Computed values

Measurements on In2O3 (Ia-3) find an ionisation energy of 8.15 eV. We ran HSE06@PBE on the (0001) face of rh-In2O3 (thickness t = 4.9 Å) and found that its IP is 6.77 eV. When the (100) face of SnSiO4 [P-42_1m] (thickness t = 6.8 Å) is calculated with HSE06@PBE, the IP is 9.05 eV. When the (110) face of zircon-type YVO4 (thickness t = 7.5 Å) is calculated with RPBE, the IP is 7.35 eV. We ran PBE on the (11-20) surface of Al5P3As2 [R3m] (5.9 Å film) and found that its IP is 5.51 eV. We ran revPBE+D3(BJ) on the (100) surface of Ga2BAs3 [Imm2] (3.8 Å film) and found that its IP is 5.07 eV. We ran PBE on the (100) face of Pb3SSeTe [I4mm] (thickness t = 4.4 Å) and found that its IP is 4.83 eV. We ran PBE on the (11-20) face of La2WO6 [R-3] (thickness t = 12.8 Å) and found that its IP is 5.80 eV. When the (11-20) face of Ga3AlPAs3 [R3m] (thickness t = 9.9 Å) is calculated with PBEsol, the IP is 5.12 eV. We ran r2SCAN+D3(BJ) on the (11-20) face of LiCuClBr [P3m1] (thickness t = 3.9 Å) and found that its IP is 5.19 eV. When the (110) face of ZrPtGe [F-43m] (thickness t = 10.8 Å) is calculated with HSE06@PBE, the IP is 4.06 eV. We ran PBE on the (100) surface of theta-Al2O3 [C2/m] (5.8 Å film) and found that its IP is 6.97 eV. When a 2D slab of Mo2SSe3 [Cm] (1 layer thick) is calculated with LDA (remark: doubtful), the IP is 5.53 eV.